1. wurtzite ZnO(10-10) bearing 11.9 F per nm² after fluorination, surface Zn atom (bonded to 2 O and F, and to Cl of the adsorbate; 1.2 Å below the adsorbate-free surface's top heavy atom) beside reacted SiMe3Cl (split into C3H9Si (on F) and Cl (on Zn)), surface coverage 0.75 nm⁻²: r2SCAN ΔSCF on r2SCAN+rVV10 geometries (remark: its lab check passed, but had no case like this; the surface is metastable, as it has a lower form; its calibration, in a metal, may not carry over; other products may be lower) Zn 2p3/2 core ionization energy (relative to the vacuum level of the surface with no adsorbate, calibrated using one experimental peak) 1028.16 eV